Computed values

WS2, sheet, +4.5% uniaxial strain along the shortest lattice vector
functional: PBE
⟨d_NN⟩: 2.406 Å
distance between the outermost atomic planes: 3.104 Å
min. S–1NN distance: 2.406 Å
distance from sulfur to the furthest atom in its first coordination sphere: 2.445 Å
in-plane lateral strain: -1.050 %

L12 PtNi3 (Pm-3m)
functional: PBEsol
remark: without LO-TO splitting
ω_max(Γ): 264 cm⁻¹

tetragonal LLTO (Ti2LaLiO6)
functional: r²SCAN+rVV10
calculated smallest direct gap: 2.660 eV

Rb2HgF4 (I4/mmm)
functional: PBE0@PBE
calculated band gap: 4.49 eV

InAl2GaS6 (R3), +3.6% biaxial strain in the (11-20) plane
functional: LDA
mean atomic volume: 18.8 Å3/atom

GeSe, sheet, isotropic in-plane strain of +0.75%
functional: HSE06
IP: 4.92 eV

trigonal Se
functional: r²SCAN+D3(BJ)
lattice parameter c: 5.021 Å
ρ_calc: 4.856 g/cm^3
⟨d_NN⟩: 2.384 Å
minimum distance from Se to any other atom: 2.384 Å
measured: a = 4.364, c = 4.959 Å (gray, hexagonal), density = 4.79 g/cm³ (metallic, 298 K)

hexagonal In2Zn2O5 (P6_3/mmc)
functional: rSCAN
calculated band gap: 1.15 eV
measured: In2Zn2O5 (phase not stated): band gap = 2.9 eV (3.6e+20 carriers per cm³)

tetragonal Pd8PI (P-4), -2% axial strain in the [110] direction
functional: PBE
average DOS within approximately ±0.2 eV of the Fermi level: 0.462 states/eV per atom
strain energy per atom: 2.219 meV per atom
uniaxial tensile stress (negative in compression): -2.174 GPa

Rb2N2O3Se2S (Pm), +1.6% biaxial strain in the (001) plane, other dimensions held
functional: PBEsol
strain energy per atom: 0.299 meV per atom
average in-plane stress (σ_xx + σ_yy)/2 (tensile > 0): 0.293 GPa

trigonal GeSi3O8 (P3), -4.5% [1-100] uniaxial strain, lateral dimensions fixed
functional: HSE06@PBE
calculated band gap: 6.71 eV

trigonal MoWC (P3m1), -4.5% axial strain in the [1-100] direction
functional: MS2
average DOS within approximately ±0.2 eV of the Fermi level: 0.497 states/eV per atom
average electron speed at the Fermi level: 6.606 10⁵ m/s

trigonal Zr2N2S (P-3m1), +2.4% (11-20) biaxial strain, out-of-plane dimension fixed
functional: PBEsol
frequency of the lowest Γ-point optical mode (negative values denote imaginary frequencies): 148.0 cm⁻¹

monoclinic Ta2S5 (C2/m)
functional: PBEsol
remark: doubtful
lattice parameter c: 4.958 Å
distance from tantalum to the furthest atom in its first coordination sphere: 2.779 Å

cubic FeZrSr2O6 (Fm-3m)
functional: LAK
magnetic moment: 0.20 μB/atom

cubic AlCuNi (F-43m)
functional: PET-OMat-S (machine-learned potential)
remark: without LO-TO splitting
ω_max(Γ): 294 cm⁻¹